{"formula": "Ti2TaAl", "sg": "P4/mmm", "xc": "HSE", "DOS near E_F (about ±0.2 eV) [states/eV per atom]": 0.626, "mean Fermi velocity ⟨v_F⟩ [10⁵ m/s]": 4.996}
{"formula": "Mo3VS8", "sg": "P-6m2", "case": "-0.75% biaxial strain in the (0001) plane", "xc": "rev-vdW-DF2", "lattice parameter a [Å]": 3.142, "unit cell dimension c [Å]": 24.48, "density [g/cm³]": 4.723, "mean nearest-neighbour (NN) spacing [Å]": 2.389, "shortest S nearest-neighbour distance [Å]": 2.346, "d_max from S to its first coordination shell [Å]": 2.404}
{"formula": "ordered Ba0.5Sr0.5IrRh2In4", "sg": "P2/m", "xc": "r²SCAN", "volume per atom [A^3/atom]": 22.1}
{"formula": "HfCl4 (hafnium(IV) chloride)", "sg": "P2/c", "case": "(001) in-plane biaxial strain of +2%, no out-of-plane cell relaxation", "xc": "PET-MAD-S 1.6+D3(BJ) (machine-learned potential)", "energy relative to the unstrained structure [meV per atom]": 1.377, "half-trace of the in-plane stress tensor (compression negative) [GPa]": 0.366}